First-principles data

Within WC, monoclinic CMn2 (space group C2/m) (spins parallel) is found to have a net magnetization of 1.16 μ_B/atom.

Within DFT-PBEsol, hexagonal VSe (space group P6_3/mmc) (+2.4% uniaxial strain along [1-100], other dimensions held) (remark: not the ground state) is found to have a net magnetization of 1.07 μ_B/atom.